Simulation summary

[r²SCAN] 4H-silicon carbide, Mg at the Si position (MgSi), 4H polytype, charge -2, C3v symmetry, local vibrational mode: the highest of 4, mostly of atoms other than the defect's Mg, 2-fold degenerate (remark: may lie within the host's longitudinal optical band): squared amplitude of the normalized mass-weighted eigenvector on a C atom 2.08 Å from the defect Mg, largest of 3 such values = 0.20, 2nd highest kinetic energy distribution (KED) fraction among the 3 carbon atoms 2.08 Å from the defect's magnesium = 0.18, fraction of the mode's kinetic energy on a C atom 2.08 Å from the defect's Mg atom (3rd largest fraction among 3 such atoms) = 0.17, fractional contribution to the mode kinetic energy from a C neighbour 2.09 Å away from the Mg of the defect = 0.04
[ωB97X-D3(BJ)] gaseous GeHFCl2⁻, doublet, anion of: dichlorofluorogermane: Ge–H separation = 1.560 Å, Ge–F separation = 1.775 Å, germanium–chlorine distance (centre to ligand) = 2.376 Å, Cl–Ge–Cl valence angle = 159 degrees, Cl–Ge–F valence angle = 96 degrees, Cl–Ge–H valence angle = 97 degrees
[rev-vdW-DF2] N2H4 on unpassivated, bare Pt(111), molecular adsorbate, areal density 0.94 nm⁻² (remark: the same calculation in r2SCAN+rVV10 missed its lab check): adsorption energy, defined as E(adsorbate/surface) − E(surface) − E(free adsorbate) = -1.52 eV
[r2SCAN+rVV10] freestanding (101)-oriented tetragonal Hf0.5Zr0.5O2 (P42/nmc) thin film with a thickness of 5 cation layers, indexed with a = 3.6 Å, b = 3.6 Å, c = 5.2 Å, alternating Hf/Zr planes, +1.5% in-plane biaxial strain, unpassivated (remark: not checked against measurements): E_rel of the parent bulk at equal strain (ref. unstrained bulk m-phase, P21/c) = 105.0 meV per cation
[r²SCAN] a-InGaZnO4 cooled at a rate of 270 × 10¹² K/s, O atom (bonded to 1 Ga and 3 Zn; 2.72 Å from the defect) at an O vacancy holding one H (charge +1; as H on metal; the missing O was bonded to 2 In and 2 Zn; nearest metals Zn at 1.8 Å, Zn at 1.8 Å, In at 2.6 Å, In at 2.7 Å and Ga at 2.8 Å) (remark: such values missed their lab check; a learned potential made the glass; the sign means little, as η is near 1): ¹⁷O quadrupolar coupling constant C_Q = -2.84 MHz, electric field gradient asymmetry parameter = 0.93
[ωB97M-V//ωB97X-D3(BJ)] gaseous FeCp(SiH3)(CO), name: carbonyl(cyclopentadienyl)(silyl)iron (remark: a ground state's spin is unsure): E(cation, rearranged minimum) − E(cation, neutral geometry) = -1.06 eV
[transition-state theory on r2SCAN+rVV10] one He atom on free-standing monolayer h-BN with a four-atom hole (one N and its three neighbours) whose 6 rim atoms are replaced by O (remark: not checked against measurements; rough, by a factor of ten or more; no tunnelling): per-pore rate of crossing the membrane barrier as log₁₀(r/s⁻¹), from the free gas at 25 °C and 1 bar = 5.5, log10(A/s⁻¹) for barrier crossing through the sheet, per pore, from the gas at 1 bar and 25 °C = 7.0, per-pore rate of crossing the membrane barrier as log₁₀(r/s⁻¹), from the free gas at 400 °C and 1 bar = 6.5, log10(A/s⁻¹) for barrier crossing through the sheet, per pore, from the gas at 1 bar and 400 °C = 7.2
[r2SCAN+rVV10] N2 at an tellurium site in freestanding monolayer 2H-MoTe2 (remark: not checked against measurements): defect formation energy in the neutral charge state, with chemical potentials set by N2 gas and solid Te = 2.42 eV
[HSE06] Fe_Pt in free-standing monolayer 1T-PtSe2 (remark: such values missed their lab check): donor level (+/0) above Ev = -0.13 eV, donor ionization energy (+/0) = 2.11 eV, vacuum-aligned ε(+1/0) = -6.26 eV, acceptor ionization energy (0/−) = 1.02 eV, acceptor level (0/−) below Ec = 0.96 eV, vacuum-aligned ε(0/-1) = -5.12 eV
[r2SCAN-D4//ωB97X-D3(BJ)] gas-phase dissociation ZnMe(CF3) → Zn(CF3) + CH3 (remark: not checked against measurements): bond dissociation energy D_0 = 2.93 eV
[r²SCAN] Mn impurity at the coincidence-matched Cu(111)/Ta(110) (bcc) heterointerface, one impurity atom per 0.78 nm², near-coincidence match of 14:10 surface cells, in-plane rotation 10.2°, misfit accommodated by straining the tantalum 3.1% and -2.7% (remark: not checked against measurements; an idealized interface, with no sites tried inside the Ta; the conductor would break within itself first): energy of segregation to the free tantalum fracture surface from substitutional solution in bulk copper (negative when exothermic) = 0.07 eV
[dielectric-dependent range-separated hybrid r2SCAN] Si on B's site beside a vacancy of N in free-standing monolayer h-BN (remark: such values missed their lab check): donor level (+/0) above Ev = 2.34 eV, vacuum-aligned ε(+1/0) = -5.51 eV, acceptor ionization energy (0/−) = 6.04 eV, vacuum-aligned ε(0/-1) = -1.80 eV